First-principles data

At the r²SCAN level, FeNiZn intermetallic (space group #107) shows a minimum iron–nickel bond distance d_min of 2.48 Å and a minimum nickel–zinc bond distance d_min of 2.52 Å.
At the r²SCAN+rVV10 level, Li3AtBr2 (space group #9) shows a formation enthalpy of -1.51 eV/atom.
At the r²SCAN+U+rVV10 level, the cobalt manganese bromide CoMn2Br6 (space group #12) shows a minimum cobalt–bromine bond distance d_min of 2.54 Å and a minimum manganese–bromine bond distance d_min of 2.62 Å.
At the r²SCAN level, K3Sr(BO3)2 (space group P-3m1) shows a calculated Eg of 0.00 eV.
According to r²SCAN+rVV10, C10H12ClNO3S (space group P-1) has a valence-band separation Ev1 − Ev2 of 0.01 eV.
At the r²SCAN level, Sc2SeS (space group #194) shows a minimum scandium–sulfur bond distance d_min of 2.56 Å and a minimum scandium–selenium bond distance d_min of 2.78 Å.
According to r²SCAN, Sc2HfZr6 intermetallic (space group #12) has an elastic tensor component C11 of 150 GPa, an elastic tensor component C12 of 54.7 GPa, an elastic tensor component C13 of 55.4 GPa, an elastic tensor component C22 of 150 GPa, an elastic tensor component C23 of 47.6 GPa and an elastic tensor component C33 of 148 GPa.
At the r²SCAN level, LaZnBiO (space group P4/nmm) shows a Vzz(La) of 12.3 ×10²¹ V/m², an asymmetry parameter of the electric field gradient at La of 0.00, an absolute value of eQV_zz/h at the lanthanum nucleus of 61.2 MHz, a highest La NQR frequency of 13.1 MHz, a Vzz(Zn) of -1.21 ×10²¹ V/m² and an asymmetry parameter of the electric field gradient at Zn of 0.00.